Simulation summary

Calculations on S_i in rhombohedral Hf5CN4 (#166) with DFT (r2SCAN) (remark: with one N atom pushed out of its site) yield a relaxation volume Ω_rel of an interstitial sulfur atom of 23.8 Å³.
Calculations on interstitial S in Ca4Ni3(CN)2C (C2/m) with DFT (r2SCAN) yield a relaxation volume Ω_rel of an interstitial sulfur atom of 101.7 Å³ and a ΔM_tot of the cell on adding one S atom of 3.29 μB.